compound & system & functional & remark & relative Gibbs energy of the TS referenced to separated reactants (Ge-O forms, H-O forms, Ge-H breaks, O-O breaks, H transfers, 25 °C) [kJ/mol] \\
\hline
the aqueous oxidation of the Ge-H bond of GeH3-H by H2O2 with F⁻ & 3 further explicit waters, etchant at 1 mol/L, its parts already together, one-step oxidation & ωB97M-V/SMD//B3LYP-D4 & this method missed its lab check; probably too high, as this functional overestimates saddles with a long O-O bond & 165.3 \\